At the DFT (r2SCAN) level, Cu5InSi (space group #123) shows an unscreened plasma energy of the conduction electrons of 7.81 eV, a lowest bare plasma energy over all polarisations of 7.16 eV, a lowest bulk plasmon energy of 14.33 eV, a −Re(ε)/Im(ε) at a wavelength of 633 nm of 1.2, a percentage of solar radiation absorbed by an opaque slab of 26 % and a daylight transmission at 10 nm thickness of 42 %. At the DFT (r2SCAN) level, B2HO9P2Rb (space group #14) shows a zz component of the Rb electric-field-gradient tensor in its principal axis system of -2.06 ×10²¹ V/m², an asymmetry parameter of the electric field gradient at Rb of 0.82, a Rb quadrupolar coupling magnitude of 6.65 MHz, a Rb NQR frequency ν_NQR (highest line) of 3.68 MHz, a zz component of the H electric-field-gradient tensor in its principal axis system of 1.40 ×10²¹ V/m² and an asymmetry parameter of the electric field gradient at H of 0.22. At the DFT (r2SCAN) level, AuMnSn2 (space group #164) shows a C11 of 101 GPa, a C12 of 56.6 GPa, a C13 of 46.6 GPa, a C33 of 146 GPa, a C44 of 40.2 GPa and a C14 of 3.8 GPa. According to DFT (r2SCAN), MgZn6Zr (space group #38) has a zz component of the Mg electric-field-gradient tensor in its principal axis system of 1.11 ×10²¹ V/m², an asymmetry parameter of the electric field gradient at Mg of 0.23, a Mg quadrupolar coupling magnitude of 5.36 MHz, a Mg NQR frequency ν_NQR (highest line) of 1.59 MHz, a zz component of the Zr electric-field-gradient tensor in its principal axis system of 2.63 ×10²¹ V/m² and an asymmetry parameter of the electric field gradient at Zr of 0.56.